First-principles data

DFT-r2SCAN predicts that monoclinic CaZn2F6 (space group C2/m) has an electron effective mass of 0.56 m_e.
DFT-r2SCAN predicts that Rb3AcNb2O8 (space group P-3m1) has an electron effective mass of 0.53 m_e.
DFT-r2SCAN predicts that monoclinic Cs3AlGe2O7 (space group C2/c) has an electron effective mass of 0.43 m_e.
DFT-r2SCAN gives FeN (space group Pmmn) an electron effective mass of 2.80 m_e.